Computed values

Formula & Space group & Method & Result \\
\hline
Ba4Y2Cu5FeO14 & Cmmm, No. 65 & r2SCAN+U & mean atomic volume 13.3 Å^3/atom \\
LaCo2Al5 & Immm & r²SCAN & Vzz(La) 13.7 ×10²¹ V/m²; La-site field-gradient asymmetry parameter 0.14; La NQCC (absolute value) 68.1 MHz; highest ν_NQR(La) 14.6 MHz; Vzz(Co) -1.15 ×10²¹ V/m²; Co-site field-gradient asymmetry parameter 0.41 \\
Mg3Pd2Al9 & Immm, No. 71 & r²SCAN & n(Pd 4d) per atom summed over filled states 9.3; occupied Pd 4d band centre relative to EF -4.28 eV; n(Al 3p) per atom summed over filled states 2.5; occupied Al 3p band centre relative to EF -3.64 eV \\
RbMoBr3Cl3 & Cm, No. 8 & r2SCAN+U+rVV10 & n-type DOS effective mass 3.4 m_e; CB effective density of states at 300 K 1.6e+20 per cm³; energy distance to the next-lowest conduction band with the same spin orientation 0.00 eV; exchange splitting between the conduction band minima of the two spin channels 1.00 eV; hole mass 4.7 m_e; mdh* 5.8 m_e \\
C20H18O2 & P-1 & r2SCAN+rVV10 & dNN(H–O) 0.97 Å; dNN(C–H) 1.08 Å; dNN(C–O) 1.22 Å; distance between nearest carbon atoms 1.33 Å \\
HgCdTe2 & Cm & r2SCAN+rVV10 shifted to the HSE06 gap & long-wavelength index of refraction 3.09; electronic dielectric constant 9.57; refractive index n (λ = 589 nm) 3.39; long-wavelength birefringence 0.024; birefringence Δn at 589 nm 0.079; E_onset (direct absorption, α = 1/μm) 0.76 eV \\
CaSc5Pt6 & Cmmm, No. 65 & r²SCAN & dNN(Sc–Pt) 2.76 Å; dNN(Ca–Pt) 2.95 Å \\
GeRuTe & P21/c, No. 14 & r2SCAN shifted to the HSE06 gap & long-wavelength index of refraction 4.32; electronic dielectric constant 18.7; refractive index n (λ = 589 nm) 4.64; long-wavelength birefringence 0.608; birefringence Δn at 589 nm 0.741; E_onset (direct absorption, α = 1/μm) 1.19 eV \\
MnVS4 & P2/m, No. 10 & r2SCAN+rVV10 & mean atomic volume 18.0 Å^3/atom \\
C5H5BrCuN3O2 & P21/c, No. 14 & r2SCAN+rVV10 & formation energy -0.16 eV per atom \\
In2Te2S & Imm2 & r2SCAN+rVV10 & bulk modulus divided by modulus of rigidity 1.76; longitudinal wave speed cL 2.88 km s⁻¹; vt 1.64 km s⁻¹; mean sound speed 1.82 km s⁻¹; Debye temperature θD 170 K; minimum lattice thermal conductivity κ_min 0.33 W/(m K) \\
CaMnCoP2 & I-4m2, No. 119 & r²SCAN & incompressibility 62 GPa \\
alphaII-oxovanadium(V) phosphate & - & r2SCAN+rVV10 & dNN(P–O) 1.53 Å; dNN(V–O) 1.58 Å \\
Na3PdH4 & Pmn21, No. 31 & r²SCAN & dNN(Pd–H) 1.66 Å; dNN(Na–H) 2.30 Å \\
WOs3 & P63/mmc, No. 194 & r²SCAN & DOS at the Fermi level (SOC included) 0.85 per eV per atom; cohesion energy calculated with SO coupling 7.80 eV per atom \\
Hf8C3N3S2 & P-3m1 & r²SCAN & plasma energy ħω_p 3.07 eV; root mean square (RMS) electron velocity on the Fermi surface 4.33 ×10⁵ m/s; ρ·λ 25.5 ×10⁻¹⁶ Ω m²; plasma frequency along the direction where it is lowest 2.53 eV; max. plasma freq. 3.30 eV; resistivity × MFP along the best axis 21.8 ×10⁻¹⁶ Ω m² \\
Ca3Au5 & P-62m, No. 189 & r²SCAN & mean atomic volume 22.8 Å^3/atom \\
barium ditelluride & C2/c, No. 15 & r2SCAN+rVV10 & effective mass of electrons 0.15 m_e \\
Ti2Mn2Sn & Cmmm & r²SCAN & avg. spin mag. moment per Mn (own + induced) 2.04 Bohr magnetons \\
Sr2Ir3PdSi4 & P-4m2, No. 115 & r²SCAN & Vzz(Sr) 3.11 ×10²¹ V/m²; Sr-site field-gradient asymmetry parameter 0.43; Sr NQCC (absolute value) 23.0 MHz; highest ν_NQR(Sr) 3.77 MHz; Vzz(Pd) 8.26 ×10²¹ V/m²; Pd-site field-gradient asymmetry parameter 0.00 \\
Y5BiTe4 & Immm, No. 71 & r2SCAN+rVV10 & absorption cross section per particle volume (C_abs/V) for a small sphere immersed in water, 400 to 700 nm 16 μm²/μm³; absorption cross section per particle volume (C_abs/V) for a small sphere immersed in water, 700 to 1350 nm 23 μm²/μm³ \\
GaIrS3 & P21/m & r2SCAN+rVV10 & elastic stiffness C11 130 GPa; elastic stiffness C12 46.2 GPa; elastic stiffness C13 21.5 GPa; elastic stiffness C22 175 GPa; elastic stiffness C23 17.7 GPa; elastic stiffness C33 40.3 GPa \\
In2Ga3P3S3 & Pmm2 & r²SCAN & hole effective mass along the a axis 0.48 m_e; hole effective mass along [001] 4.0 m_e \\
SnTeS4 & P2/m, No. 10 & r2SCAN+rVV10 & dNN(Sn–S) 2.58 Å; dNN(Te–S) 2.67 Å \\